Computed values

Calculations on cubic ZnBa2SeO6 in Fm-3m with GGA-PBEsol yield a bulk elastic modulus of 134 GPa.